- clean W(110) surface, surface W atom (bonded to H and 10 W, and to 2 C of the adsorbate; 0.1 Å above the adsorbate-free surface's top heavy atom; one of 2 alike) beside reacted AlEt3 (split into C2H5Al (on W) and 2 × C2H5 (on W)), adsorbate coverage of 0.88 per nm²: r2SCAN+rVV10 (remark: other products may be lower) d_W-H 2.03 Å, smallest bond length d(W–W) 2.73 Å, length of the longest tungsten–tungsten bond 3.19 Å, shortest W–C bond length to the adsorbate 2.34 Å, length of the longest tungsten–carbon bond to the adsorbed species 2.53 Å